Relaxed structures from a DFT study of interstitial Si in Ge4SeS3 (P-1)

They can include metastable forms and reference structures, such as a clean host or a free molecule. Learned potentials proposed many of the starting structures, and made any amorphous part.

A periodic cell (Ge32S24Se8Si, charge -2), relaxed in r2SCAN+rVV10 with forces of up to 0.21 eV/Å left:
65
Lattice="2.3529 -11.3034 -0.0003 -11.5463 -0.0593 -0.0006 -3.515 2.8268 -10.6645" pbc="T T T"
S -10.087 -7.066 -9.817
Ge -12.543 -7.492 -9.415
Ge -6.657 -7.483 -9.359
Ge -8.129 -1.747 -9.418
Ge -10.234 -4.664 -9.308
Ge -4.491 -4.678 -9.27
Ge -2.203 -1.811 -9.344
Ge -11.363 0.809 -9.269
Ge -5.719 1.098 -9.329
S -6.872 -5.058 -9.022
S -12.694 -5.044 -9.021
S -4.587 -2.248 -9.045
S -10.472 -2.034 -9.021
S -13.792 0.528 -9.046
S -8.095 0.658 -9.018
S -3.507 -7.852 -8.949
Si -8.825 -8.179 -8.569
S -5.127 0.611 -6.994
Se -6.236 -7.814 -6.87
Se -0.509 -7.801 -6.908
S -9.732 -5.107 -6.942
S -3.966 -5.041 -6.907
Se -7.526 -2.17 -6.931
Se -1.733 -2.166 -6.851
S -10.905 0.496 -6.904
Ge -7.382 -4.697 -6.674
Ge -1.596 -4.688 -6.658
Ge -10.723 -1.905 -6.664
Ge -5.008 -1.786 -6.697
Ge -2.741 0.992 -6.702
Ge -3.754 -7.466 -6.616
Ge -8.56 0.966 -6.594
Ge -9.58 -7.466 -6.384
Ge -9.943 -9.529 -4.056
Ge -7.731 -6.743 -4.05
Ge -4.058 -9.537 -4.032
S -7.562 -9.158 -4.01
Ge -8.852 -1.175 -4.012
Ge -1.885 -6.764 -3.89
Ge -11.088 -3.939 -3.897
Ge -5.319 -3.893 -3.921
Ge -3.092 -1.111 -3.942
Se -12.136 -0.796 -3.772
Se -5.159 -6.405 -3.719
Se -6.339 -0.768 -3.727
S -1.708 -9.173 -3.631
Se -10.937 -6.443 -3.561
S -8.714 -3.557 -3.619
S -2.95 -3.506 -3.603
S -4.605 -9.205 -1.715
S -9.273 -0.669 -1.69
Ge -7.067 -9.52 -1.605
S 1.301 -9.203 -1.589
S -8.04 -6.384 -1.551
S -3.46 -0.679 -1.559
S -2.308 -6.336 -1.527
S -5.794 -3.532 -1.548
S -0.023 -3.482 -1.538
Ge -11.636 -1.089 -1.276
Ge -1.16 -9.567 -1.235
Ge -4.691 -6.811 -1.23
Ge -8.182 -3.953 -1.224
Ge -2.405 -3.915 -1.24
Ge -5.855 -1.089 -1.202
Ge -10.344 -6.874 -1.075

A periodic cell (Ge32S24Se8Si, charge +3, atomic moments summing to 0.7 μB), relaxed in r2SCAN+rVV10:
65
Lattice="2.3529 -11.3034 -0.0003 -11.5463 -0.0593 -0.0006 -3.515 2.8268 -10.6645" pbc="T T T"
Ge -4.621 -4.593 -9.617
Ge -2.252 -1.774 -9.454
Ge -12.532 -7.612 -9.429
Ge -6.861 -7.484 -9.443
Ge -10.249 -4.669 -9.367
Ge -8.094 -1.778 -9.411
Ge -11.452 0.94 -9.353
Ge -5.738 0.95 -9.348
S -3.409 -7.935 -9.165
S -12.644 -5.151 -9.189
S -6.975 -5.043 -9.157
S -4.672 -2.179 -9.188
S -9.217 -7.934 -9.083
S -10.441 -2.26 -9.082
S -13.854 0.553 -9.061
S -8.117 0.627 -9.063
S -4.091 -4.978 -7.324
S -9.789 -5.087 -7.021
S -10.946 0.557 -6.987
S -5.198 0.634 -7.018
Se -6.351 -7.812 -6.922
Se -0.569 -7.82 -6.917
Ge -3.899 -7.347 -6.891
Ge -1.738 -4.655 -6.948
Se -7.577 -2.175 -6.945
Se -1.784 -2.192 -6.915
Ge -5.086 -1.77 -6.755
Ge -9.605 -7.491 -6.735
Ge -7.412 -4.696 -6.75
Ge -10.779 -1.852 -6.698
Ge -8.569 0.935 -6.676
Ge -2.807 0.959 -6.707
Ge -2.947 -5.715 -4.808
Ge -3.014 -1.214 -4.059
Ge -9.855 -9.657 -4.016
Ge -7.679 -6.893 -4.032
Ge -8.884 -1.143 -3.98
Ge -4.193 -9.486 -3.945
Ge -11.17 -3.896 -3.882
Ge -5.485 -3.801 -3.812
Se -12.071 -0.892 -3.754
Se -6.35 -0.711 -3.779
S -7.477 -9.261 -3.686
S -8.785 -3.571 -3.668
S -1.731 -9.147 -3.587
Se -10.931 -6.489 -3.634
Se -5.142 -6.34 -3.585
S -3.036 -3.654 -3.485
Si -1.575 -7.028 -3.339
S 1.287 -9.302 -1.597
S -4.606 -9.244 -1.571
S -7.996 -6.401 -1.648
S -3.439 -0.814 -1.648
S -9.229 -0.744 -1.596
S -5.903 -3.485 -1.511
S 0.033 -3.539 -1.493
S -2.235 -6.459 -1.376
Ge -7.006 -9.645 -1.296
Ge -8.281 -3.968 -1.3
Ge -5.863 -1.058 -1.275
Ge -11.597 -1.153 -1.229
Ge -1.051 -9.757 -1.146
Ge -10.263 -6.97 -1.096
Ge -4.66 -6.901 -1.009
Ge -2.241 -3.96 -0.865

A periodic cell (Ge32S24Se8Si, charge +3, atomic moments summing to 0.6 μB), relaxed in r2SCAN+rVV10:
65
Lattice="2.3529 -11.3034 -0.0003 -11.5463 -0.0593 -0.0006 -3.515 2.8268 -10.6645" pbc="T T T"
Si -8.433 2.165 -10.637
Ge -8.134 -1.763 -9.63
Ge -2.31 -1.721 -9.519
Ge -12.597 -7.402 -9.43
Ge -4.39 -4.66 -9.369
Ge -10.326 -4.616 -9.391
Ge -5.526 1.075 -9.317
S -6.854 -5.097 -9.151
Ge -11.441 0.965 -9.225
S -9.188 -7.877 -9.055
Ge -6.948 -7.381 -9.146
S -12.696 -5.002 -9.054
S -10.47 -2.183 -9.116
S -4.644 -2.217 -9.147
S -13.836 0.642 -9.095
S -8.03 0.735 -9.076
S -3.381 -7.827 -8.999
Se -7.558 -2.064 -7.089
S -9.767 -4.99 -7.031
S -3.954 -5.026 -6.987
S -5.155 0.626 -6.985
Se -0.54 -7.774 -6.94
Se -1.741 -2.145 -6.921
S -11.03 0.61 -6.878
Se -6.308 -7.721 -6.842
Ge -5.052 -1.786 -6.812
Ge -1.588 -4.683 -6.66
Ge -7.423 -4.582 -6.702
Ge -10.739 -1.812 -6.7
Ge -2.781 1.014 -6.708
Ge -9.622 -7.367 -6.62
Ge -3.743 -7.412 -6.639
Ge -8.849 1.153 -6.01
Ge -2.872 -1.328 -4.611
Ge -10.027 -9.546 -4.016
Ge -7.684 -6.693 -4.014
Ge -1.92 -6.732 -3.997
Ge -11.097 -3.867 -3.979
Ge -5.265 -3.895 -4.026
Ge -8.832 -1.167 -4.048
Ge -4.106 -9.522 -3.894
S -7.575 -9.15 -3.814
Se -10.955 -6.383 -3.778
S -2.887 -3.584 -3.752
S -1.741 -9.155 -3.684
Se -5.164 -6.411 -3.738
S -8.705 -3.538 -3.713
Se -6.336 -0.767 -3.654
Se -12.127 -0.742 -3.732
S -9.299 -0.631 -1.679
S -4.592 -9.217 -1.56
S 1.188 -9.094 -1.633
S -8.062 -6.453 -1.634
S -2.285 -6.298 -1.614
S -5.803 -3.669 -1.596
S 0.002 -3.475 -1.587
Ge -7.001 -9.531 -1.401
Ge -2.398 -3.874 -1.358
S -3.377 -0.453 -1.376
Ge -1.198 -9.342 -1.333
Ge -10.435 -6.768 -1.303
Ge -4.634 -6.778 -1.255
Ge -8.208 -4.069 -1.346
Ge -6.711 -1.511 -1.333
Ge -0.147 -1.073 -1.231

A periodic cell (Ge32S24Se8Si, charge +1, atomic moments summing to 0.6 μB), relaxed in r2SCAN+rVV10 with forces of up to 0.20 eV/Å left:
65
Lattice="2.3529 -11.3034 -0.0003 -11.5463 -0.0593 -0.0006 -3.515 2.8268 -10.6645" pbc="T T T"
Ge -4.756 -6.695 -10.24
Ge -2.444 -1.696 -9.536
Ge -12.445 -7.524 -9.367
Ge -7.063 -7.307 -9.411
Ge -10.321 -4.623 -9.373
Ge -8.054 -1.78 -9.447
Ge -5.577 0.811 -9.357
Ge -11.55 1.166 -9.448
Ge -4.656 -4.422 -9.264
S -10.451 -2.189 -9.171
S -4.854 -1.775 -9.158
S -8.009 0.639 -9.158
S -9.638 -7.763 -9.099
S -12.703 -5.115 -9.121
S -13.888 0.626 -9.123
S -7.076 -4.877 -9.033
S -3.361 -7.919 -8.936
Se -1.817 -2.159 -7.051
S -10.922 0.65 -7.108
Se -6.43 -7.742 -6.99
S -9.891 -4.981 -6.979
S -4.083 -5.005 -7.01
S -5.175 0.702 -6.953
Se -7.619 -2.078 -6.925
Se -0.674 -7.788 -6.842
Ge -1.683 -4.674 -6.773
Ge -10.826 -1.776 -6.828
Ge -8.542 1.035 -6.813
Ge -9.717 -7.397 -6.712
Ge -7.526 -4.602 -6.654
Ge -5.089 -1.703 -6.738
Ge -2.792 0.996 -6.722
Ge -3.948 -7.384 -6.597
Ge -9.627 -9.68 -4.351
Ge -2.89 -1.287 -4.323
Ge -7.658 -6.781 -3.995
Ge -11.053 -3.914 -4.032
Ge -5.296 -3.855 -4.008
Ge -8.811 -1.128 -4.034
Ge -4.117 -9.522 -3.935
Ge -1.883 -6.719 -3.884
Se -11.96 -0.879 -3.907
S -7.336 -9.201 -3.756
S -2.876 -3.632 -3.751
Se -6.299 -0.72 -3.79
Se -10.933 -6.439 -3.746
Se -5.178 -6.362 -3.734
S -8.678 -3.534 -3.714
S -1.658 -9.177 -3.625
S 1.352 -9.294 -1.909
S -3.28 -0.77 -1.875
Si -0.7 -9.933 -1.844
S -4.548 -9.159 -1.575
S -8.081 -6.364 -1.611
S -5.764 -3.474 -1.628
S 0.018 -3.521 -1.648
S -9.179 -0.71 -1.644
S -2.286 -6.332 -1.527
Ge -6.948 -9.598 -1.358
Ge -2.376 -3.895 -1.355
Ge -10.425 -6.871 -1.276
Ge -8.176 -3.915 -1.349
Ge -11.571 -1.145 -1.325
Ge -5.762 -1.065 -1.311
Ge -4.674 -6.732 -1.215

A periodic cell (Ge32S24Se8Si), relaxed in r2SCAN+rVV10:
65
Lattice="2.3529 -11.3034 -0.0003 -11.5463 -0.0593 -0.0006 -3.515 2.8268 -10.6645" pbc="T T T"
Ge -4.751 -4.445 -9.695
Ge -2.43 -1.607 -9.649
Ge -6.865 -7.415 -9.465
Ge -1.075 -7.441 -9.378
Ge -8.042 -1.773 -9.444
Ge -11.482 1.008 -9.389
Ge -5.691 1.024 -9.371
Ge -10.282 -4.644 -9.313
S -4.786 -2.053 -9.167
S -9.204 -7.897 -9.073
S -3.434 -7.841 -9.097
S -7.062 -4.988 -9.118
S -10.426 -2.245 -9.116
S -8.084 0.643 -9.071
S -13.911 0.724 -9.107
S -12.747 -5.017 -8.956
S -4.19 -4.874 -7.267
Si -2.122 -4.305 -7.109
Se -1.88 -2.013 -7.09
Se -6.328 -7.79 -6.965
S -9.805 -5.04 -6.955
S -10.93 0.575 -7.023
S -5.197 0.691 -6.989
Se -0.589 -7.73 -6.879
Se -7.607 -2.139 -6.927
Ge -3.85 -7.314 -6.763
Ge -9.616 -7.452 -6.663
Ge -7.433 -4.66 -6.705
Ge -10.818 -1.827 -6.74
Ge -5.076 -1.728 -6.696
Ge -8.542 0.962 -6.698
Ge -2.815 1.046 -6.71
Ge -1.655 -4.657 -4.786
Ge -3.732 -9.414 -4.054
Ge -9.81 -9.578 -3.976
Ge -10.976 -3.9 -3.965
Ge -8.757 -1.397 -3.976
Ge -7.677 -6.858 -3.946
Ge -2.084 -6.919 -3.86
Ge -5.626 -3.74 -3.943
Ge -3.219 -0.835 -3.945
S -1.333 -9.638 -3.753
Se -5.205 -6.275 -3.774
Se -12.184 -0.796 -3.798
S -7.403 -9.275 -3.729
Se -10.926 -6.508 -3.712
S -8.206 -3.757 -3.667
Se -6.315 -0.709 -3.744
S -3.074 -3.397 -3.529
S -4.444 -9.131 -1.712
S 1.318 -9.217 -1.573
S -7.993 -6.477 -1.552
S -2.383 -6.238 -1.582
S -0.067 -3.503 -1.628
S -9.219 -0.824 -1.646
S -5.708 -3.518 -1.509
S -3.454 -0.745 -1.509
Ge -6.848 -9.675 -1.424
Ge -1.099 -9.617 -1.388
Ge -10.366 -6.863 -1.288
Ge -4.73 -6.748 -1.299
Ge -8.091 -4.019 -1.312
Ge -2.468 -3.824 -1.256
Ge -11.622 -1.147 -1.33
Ge -5.846 -1.098 -1.234

A periodic cell (Ge72S54Se18Si, charge +1, atomic moments summing to 0.6 μB), relaxed in r2SCAN+rVV10:
145
Lattice="6.8548 8.5378 -10.6638 6.9353 8.5062 10.6651 10.3842 -8.4173 -10.6642" pbc="T T T"
Ge 17.327 1.148 -19.99
Se 17.805 0.859 -17.509
Ge 14.557 1.24 -17.408
Ge 16.762 3.964 -15.508
Ge 14.466 -0.988 -14.646
Ge 19.004 4.697 -14.559
Ge 12.902 4.75 -14.644
Ge 16.55 1.661 -14.495
Se 13.249 2.246 -14.429
S 15.279 5.272 -14.28
S 13.828 -0.574 -12.303
S 10.327 2.246 -12.26
S 12.589 5.057 -12.274
S 18.345 5.075 -12.282
S 11.449 -3.397 -12.224
S 16.089 2.303 -12.22
Ge 11.428 -0.968 -12.006
Ge 10.185 4.664 -11.967
Ge 18.28 7.51 -11.954
Ge 13.712 1.833 -11.937
Ge 15.991 4.684 -11.858
Ge 12.507 7.471 -11.893
Ge 9.157 -1.485 -9.703
Ge 15.113 -1.642 -9.42
Ge 11.636 1.171 -9.382
Ge 8.115 4.033 -9.415
Ge 13.917 4.006 -9.387
Ge 19.691 4.027 -9.397
Ge 12.871 -4.495 -9.277
Ge 17.422 1.163 -9.345
Ge 10.454 6.811 -9.331
Ge 16.246 6.815 -9.328
Ge 22.004 6.83 -9.344
S 12.733 -2.097 -9.105
S 15.03 0.77 -9.059
S 9.22 0.872 -9.125
S 11.55 3.574 -9.073
S 17.309 3.592 -9.082
S 19.622 6.449 -9.059
S 16.126 9.231 -9.074
S 21.906 9.263 -9.083
S 10.39 -4.892 -8.988
S 13.86 6.419 -9.038
S 8.062 6.461 -9.018
S 10.348 9.226 -9.037
S 7.408 -4.839 -7.26
Si 9.457 -4.218 -7.168
Se 9.69 -1.938 -7.159
S 6.358 0.733 -7.025
S 12.15 0.693 -7.018
S 5.199 6.362 -6.974
S 10.993 6.376 -6.98
S 16.774 6.405 -6.985
Se 15.541 -2.027 -6.91
Se 8.6 3.635 -6.917
Se 14.392 3.601 -6.918
Se 20.151 3.658 -6.908
Se 13.217 9.26 -6.912
Se 19 9.329 -6.948
Ge 6.485 -1.672 -6.794
Ge 12.289 -1.7 -6.754
Ge 8.716 1.122 -6.737
Ge 14.526 1.07 -6.693
Ge 5.348 3.952 -6.693
Ge 11.12 3.978 -6.7
Ge 16.911 3.993 -6.709
Ge 13.359 6.738 -6.676
Ge 19.145 6.787 -6.694
Ge 9.951 9.624 -6.67
Ge 15.718 9.66 -6.704
Ge 7.569 6.73 -6.642
Ge 5.11 1.834 -3.969
Ge 10.822 1.9 -3.973
Ge 13.032 4.651 -3.957
Ge 15.44 7.592 -3.973
Ge 17.663 10.341 -3.968
Ge 14.3 -1.116 -3.93
Ge 8.361 -0.76 -3.924
Ge 16.588 1.933 -3.937
Ge 7.216 4.659 -3.863
Ge 18.81 4.699 -3.918
Ge 9.651 7.535 -3.925
Ge 11.877 10.323 -3.899
Ge 14.23 13.247 -3.908
Se 10.909 -0.636 -3.77
Se 15.541 5.064 -3.757
Se 5.204 -0.692 -3.727
S 13.197 2.251 -3.673
Se 3.995 4.927 -3.686
Se 9.746 5.01 -3.727
S 12.035 7.904 -3.669
S 17.812 7.935 -3.681
Se 14.389 10.723 -3.728
S 7.469 2.144 -3.644
S 18.954 2.295 -3.644
S 6.471 7.415 -3.648
Se 8.712 10.562 -3.649
S 11.173 13.483 -3.588
S 16.633 13.598 -3.645
S 2.296 -0.633 -1.565
S 13.795 -0.612 -1.589
S 4.563 2.135 -1.593
S 10.338 2.187 -1.596
S 16.08 2.269 -1.577
S 12.596 5.078 -1.583
S 14.917 7.92 -1.605
S 8.034 -0.639 -1.539
S 6.888 4.883 -1.454
S 9.221 7.785 -1.54
S 11.544 10.682 -1.514
S 13.883 13.547 -1.509
Ge 2.173 1.78 -1.301
Ge 7.948 1.789 -1.283
Ge 13.694 1.817 -1.331
Ge 10.22 4.606 -1.252
Ge 16.004 4.691 -1.291
Ge 6.824 7.321 -1.281
Ge 12.501 7.524 -1.321
Ge 14.888 10.348 -1.256
Ge 11.48 13.127 -1.252
Ge 4.502 4.526 -1.199
Ge 9.181 10.206 -1.151
Ge 13.737 15.961 -1.207
Ge 13.752 4.115 0.976
Ge 11.621 1.158 1.216
Ge 10.431 6.817 1.23
Ge 5.86 1.127 1.273
Ge 8.159 3.943 1.309
Ge 12.781 9.667 1.281
S 11.461 3.585 1.538
S 13.743 6.517 1.455
S 8.06 6.365 1.595
S 10.398 9.237 1.606
S 12.682 12.088 1.594
S 5.764 3.535 1.66
S 2.93 3.504 3.735
S 8.69 3.525 3.671
Se 10.912 6.433 3.719
S 7.54 9.177 3.682
Ge 11.045 3.91 3.933
Ge 5.312 3.867 4.032
Ge 7.681 6.771 3.968
Ge 9.905 9.551 3.982
Ge 9.627 7.454 6.726
Se 6.379 7.837 6.972

A periodic cell (Ge72S54Se18Si, charge -1, atomic moments summing to 0.6 μB), relaxed in r2SCAN+rVV10:
145
Lattice="6.8548 8.5378 -10.6638 6.9353 8.5062 10.6651 10.3842 -8.4173 -10.6642" pbc="T T T"
Ge 14.503 1.316 -17.391
Ge 14.244 -0.878 -14.624
Ge 16.47 1.894 -14.559
Ge 13.115 4.759 -14.631
Se 14.37 -3.411 -14.374
Se 13.216 2.238 -14.394
S 16.608 -0.515 -14.304
Se 18.97 2.256 -14.261
Ge 18.797 4.788 -14.326
S 15.481 5.105 -14.265
S 21.192 5.145 -14.197
S 11.417 -3.363 -12.306
S 13.723 -0.569 -12.267
S 10.281 2.249 -12.292
S 12.575 5.074 -12.282
S 16.038 2.277 -12.188
Ge 11.322 -0.949 -12.005
Ge 10.179 4.673 -11.989
Ge 13.666 1.842 -11.888
Ge 15.933 4.696 -11.861
S 18.337 5.112 -11.921
Ge 12.522 7.484 -11.923
Ge 18.293 7.547 -11.819
Ge 12.771 -4.465 -9.663
Ge 13.887 4.029 -9.468
Ge 10.488 -7.324 -9.41
Ge 9.307 -1.671 -9.412
Ge 15.068 -1.625 -9.447
Ge 11.606 1.184 -9.39
Ge 8.142 3.965 -9.412
Ge 19.647 4.064 -9.442
Ge 10.52 6.679 -9.401
Ge 16.231 6.829 -9.365
Ge 17.355 1.17 -9.344
Ge 22.013 6.886 -9.334
S 11.506 3.614 -9.209
S 10.455 9.07 -9.163
S 10.455 -4.899 -9.088
S 12.72 -2.111 -9.125
S 9.203 0.749 -9.116
S 14.955 0.779 -9.057
S 17.278 3.585 -9.058
S 8.106 6.374 -9.069
S 13.848 6.447 -9.08
S 16.112 9.245 -9.099
S 21.905 9.316 -9.074
S 19.628 6.484 -9.026
S 7.359 -4.875 -7.078
S 6.381 0.697 -7.007
S 11.987 0.972 -7.049
Se 14.359 3.651 -6.965
S 11.005 6.312 -7.039
S 5.221 6.358 -6.992
S 16.759 6.398 -7.011
Se 18.95 9.32 -6.957
Se 9.793 -2.042 -6.925
Se 8.654 3.564 -6.946
Se 20.149 3.659 -6.914
Se 7.492 9.233 -6.947
Se 13.21 9.269 -6.93
Ge 6.549 -1.715 -6.755
Ge 11.202 3.871 -6.817
Ge 10.042 9.371 -6.798
Ge 9.95 -4.588 -6.735
Ge 12.347 -1.67 -6.734
Ge 8.768 1.048 -6.74
Ge 14.336 1.133 -6.7
Ge 5.349 3.951 -6.717
Ge 16.877 3.992 -6.705
Ge 7.593 6.725 -6.707
Ge 13.334 6.722 -6.703
Ge 19.117 6.799 -6.677
Ge 15.733 9.655 -6.722
S 12.392 -4.139 -6.215
Ge 10.825 1.844 -3.972
Ge 5.043 1.869 -3.978
Ge 16.577 1.927 -3.958
Ge 7.254 4.646 -3.954
Ge 13.014 4.653 -3.989
Ge 18.804 4.7 -3.993
Ge 9.616 7.551 -3.987
Ge 15.392 7.592 -4.006
Ge 11.824 10.336 -3.953
Ge 17.637 10.374 -3.99
Ge 14.218 13.243 -3.983
Ge 8.482 -1.049 -3.949
Ge 14.196 -0.994 -3.882
Se 9.761 5.018 -3.754
Se 15.521 5.058 -3.77
Se 5.176 -0.652 -3.736
Se 10.987 -0.68 -3.687
Se 16.717 -0.596 -3.713
S 7.401 2.241 -3.661
S 13.183 2.251 -3.661
S 11.982 7.926 -3.685
S 17.765 7.971 -3.703
Se 14.347 10.721 -3.749
S 16.596 13.607 -3.682
S 18.947 2.305 -3.64
S 2.276 -0.648 -1.576
S 8.04 -0.608 -1.589
S 4.542 2.194 -1.61
S 10.316 2.209 -1.621
S 16.087 2.269 -1.602
S 6.855 5.042 -1.586
S 12.618 5.084 -1.628
S 9.146 7.83 -1.577
S 14.904 7.899 -1.645
S 11.459 10.707 -1.563
S 13.751 13.548 -1.595
S 13.813 -0.559 -1.519
Ge 2.171 1.792 -1.285
Ge 7.941 1.809 -1.314
Ge 13.705 1.865 -1.287
Ge 10.243 4.642 -1.28
Ge 15.989 4.696 -1.282
Ge 6.76 7.454 -1.285
Ge 12.514 7.499 -1.335
Ge 14.85 10.315 -1.269
Ge 4.475 4.597 -1.232
Ge 9.095 10.229 -1.151
Ge 11.38 13.131 -1.222
Ge 13.698 15.961 -1.231
Ge 5.984 1.022 1.231
Ge 11.618 1.176 1.213
Ge 8.37 3.904 1.275
Ge 13.915 3.987 1.274
Ge 10.49 6.813 1.257
Ge 12.799 9.623 1.316
S 6 3.479 1.482
S 11.509 3.596 1.522
S 13.863 6.425 1.536
S 8.137 6.332 1.578
S 10.405 9.227 1.618
S 12.703 12.05 1.588
Si 3.266 3.165 3.198
S 8.774 3.503 3.644
Se 5.197 6.348 3.693
Se 10.976 6.398 3.732
S 7.532 9.161 3.667
Ge 5.498 3.869 3.767
Ge 11.161 3.87 3.913
Ge 7.701 6.763 3.937
Ge 9.898 9.554 3.98
Ge 9.594 7.474 6.719

A periodic cell (Ge72S54Se18Si, charge +2), relaxed in r2SCAN+rVV10:
145
Lattice="6.8548 8.5378 -10.6638 6.9353 8.5062 10.6651 10.3842 -8.4173 -10.6642" pbc="T T T"
Ge 17.34 1.129 -20.003
Se 17.828 0.855 -17.524
Ge 14.548 1.202 -17.423
Ge 16.839 3.933 -15.545
Ge 14.214 -0.869 -14.614
Ge 19.073 4.735 -14.559
Ge 12.867 4.754 -14.635
Se 14.384 -3.386 -14.38
Se 13.253 2.248 -14.428
S 16.629 -0.57 -14.289
Ge 16.733 1.757 -14.341
S 15.283 5.169 -14.286
S 13.743 -0.552 -12.251
S 10.344 2.258 -12.263
S 12.606 5.086 -12.263
S 18.383 5.072 -12.26
S 11.461 -3.395 -12.232
S 16.119 2.258 -12.161
Ge 11.352 -0.973 -11.976
Ge 10.207 4.686 -11.969
Ge 13.658 1.851 -11.93
Ge 12.541 7.499 -11.928
Ge 18.319 7.507 -11.937
Ge 16.044 4.681 -11.845
Ge 9.16 -1.535 -9.669
Ge 15.114 -1.64 -9.399
Ge 11.643 1.158 -9.37
Ge 8.134 4.016 -9.407
Ge 13.922 4.006 -9.383
Ge 19.709 4.024 -9.391
Ge 12.882 -4.501 -9.276
Ge 17.433 1.159 -9.315
Ge 10.467 6.806 -9.333
Ge 16.24 6.811 -9.339
Ge 22.03 6.811 -9.346
S 12.727 -2.101 -9.096
S 9.233 0.825 -9.105
S 15.039 0.767 -9.056
S 11.554 3.566 -9.062
S 17.323 3.589 -9.072
S 13.854 6.419 -9.057
S 19.638 6.439 -9.078
S 10.347 9.225 -9.05
S 16.113 9.226 -9.087
S 21.913 9.245 -9.086
S 10.386 -4.92 -9.026
S 8.078 6.439 -9.019
S 7.378 -4.887 -7.262
Si 9.428 -4.305 -7.203
Se 9.704 -2.024 -7.095
S 6.367 0.73 -7.01
S 12.157 0.683 -7.013
S 5.208 6.367 -6.969
S 10.998 6.377 -6.978
S 16.773 6.413 -6.997
Se 18.997 9.309 -6.965
Se 15.545 -2.032 -6.901
Se 8.618 3.611 -6.911
Se 14.401 3.604 -6.915
Se 13.217 9.267 -6.921
Ge 6.475 -1.678 -6.774
Ge 12.321 -1.714 -6.744
Ge 8.733 1.094 -6.721
Ge 14.538 1.069 -6.685
Ge 5.353 3.959 -6.682
Ge 11.134 3.976 -6.689
Ge 16.913 4.005 -6.701
Ge 13.368 6.742 -6.687
Ge 19.149 6.771 -6.714
Ge 9.964 9.613 -6.686
Ge 15.713 9.668 -6.716
Ge 7.577 6.729 -6.647
Ge 8.453 -0.882 -3.983
Ge 5.064 1.882 -3.966
Ge 10.843 1.865 -3.989
Ge 7.303 4.612 -3.957
Ge 13.048 4.628 -3.965
Ge 15.414 7.587 -3.961
Ge 17.662 10.334 -3.97
Ge 14.357 -1.133 -3.928
Ge 16.61 1.928 -3.942
Ge 18.81 4.705 -3.937
Ge 9.682 7.516 -3.948
Ge 11.925 10.31 -3.901
Ge 14.241 13.264 -3.896
Se 10.972 -0.68 -3.773
Se 15.549 5.056 -3.756
Se 5.217 -0.644 -3.749
S 7.437 2.214 -3.659
S 13.208 2.229 -3.679
S 18.978 2.306 -3.651
Se 9.803 4.983 -3.732
S 12.048 7.888 -3.657
S 17.789 7.933 -3.667
Se 14.426 10.723 -3.728
S 16.663 13.598 -3.654
Se 8.798 10.591 -3.606
S 11.238 13.475 -3.568
S 2.346 -0.616 -1.575
S 8.073 -0.628 -1.615
S 13.839 -0.627 -1.59
S 4.569 2.208 -1.596
S 10.345 2.173 -1.614
S 16.099 2.251 -1.576
S 6.871 5.008 -1.572
S 12.624 5.058 -1.577
S 9.201 7.792 -1.551
S 14.924 7.909 -1.575
S 11.608 10.663 -1.504
S 13.941 13.549 -1.485
Ge 2.186 1.803 -1.303
Ge 7.969 1.792 -1.29
Ge 13.717 1.795 -1.329
Ge 16.019 4.664 -1.294
Ge 12.516 7.503 -1.293
Ge 4.493 4.61 -1.24
Ge 10.245 4.59 -1.241
Ge 6.824 7.402 -1.207
Ge 14.902 10.345 -1.242
Ge 11.542 13.117 -1.231
Ge 13.788 15.963 -1.197
Ge 9.261 10.201 -1.072
Ge 13.738 4.099 0.952
Ge 11.612 1.153 1.202
Ge 10.437 6.808 1.226
Ge 5.857 1.133 1.262
Ge 8.14 3.949 1.292
Ge 12.804 9.654 1.29
S 11.442 3.58 1.509
S 13.74 6.501 1.48
S 5.749 3.546 1.623
S 8.053 6.373 1.586
S 10.413 9.226 1.59
S 12.698 12.076 1.611
S 2.929 3.495 3.739
S 8.676 3.531 3.651
Se 10.903 6.427 3.717
S 7.558 9.181 3.7
Se 9.782 12.065 3.76
Ge 11.035 3.899 3.912
Ge 5.318 3.858 4.008
Ge 7.683 6.772 3.97
Ge 9.93 9.54 3.981
Ge 9.646 7.456 6.717
Se 6.424 7.832 6.979
